First-principles data

MnRhPtAl in I4̄m2 by DFT (r2SCAN) → formation enthalpy -0.90 eV per atom
Sc₆Ga₂Sn in Immm by DFT (r2SCAN) → formation enthalpy -0.54 eV per atom
Sr₂CaGa₂ in R3̄m by DFT (r2SCAN) → formation enthalpy -0.38 eV per atom
Ra₂PaTiO₆ in Fm3̄m by DFT (r2SCAN) → formation enthalpy -3.40 eV per atom